Simulation summary

compound & symmetry & case & method & remark & result \\
\hline
Au1 Cl6 Cu1 K2 & I4/mmm & - & r²SCAN & doubtful: the gap is so narrow that the bands may be inverted & hole mass (harmonic mean over directions) 0.292 m_e \\
C6H6F8O6 & C2/c & at 1 GPa & LDA & - & hole mass (harmonic mean over directions) 2.116 m_e \\
As3 Li1 O8 & C2/m & -1.5% biaxial strain in the (001) plane & GGA-PBEsol & doubtful & hole mass (harmonic mean over directions) 2.587 m_e \\
Cd6 Mg1 S8 Zn1 & P-42m & at 4 GPa & GGA-PBEsol & - & hole mass (harmonic mean over directions) 0.367 m_e \\
K2 Mn1 O8 Pb1 V2 & P-3m1 & - & GGA-PBEsol & doubtful & hole mass (harmonic mean over directions) 5.236 m_e \\
Mg2YAsO6 & R3 & - & rSCAN & doubtful & hole mass (harmonic mean over directions) 4.180 m_e \\
In3GaSe4 & P3m1 & -2.4% uniaxial strain along [11-20], other dimensions held & LDA & - & hole mass (harmonic mean over directions) 0.132 m_e \\
Ag2 Mn1 O6 W1 & R3 & - & r²SCAN & - & hole mass (harmonic mean over directions) 1.889 m_e; largest spin moment on one atom 2.840 μB; median energy of the optical transitions 4.370 eV \\
C10H24Cu2N4O8 & P-1 & - & MVS & not the ground state; doubtful & hole mass (harmonic mean over directions) 4.019 m_e \\
CI2OS & P21/c & - & rVV10 & - & hole mass (harmonic mean over directions) 1.360 m_e; shear modulus (Hill average) 4.83 GPa; Young's modulus (Hill average) 12.40 GPa; Poisson's ratio (Hill average) 0.284 \\
Ba1 Bi2 O4 & Fd-3m & - & r²SCAN & doubtful & hole mass (harmonic mean over directions) 2.780 m_e \\
CdAl2O4 & R3m & - & LDA & - & hole mass (harmonic mean over directions) 4.612 m_e \\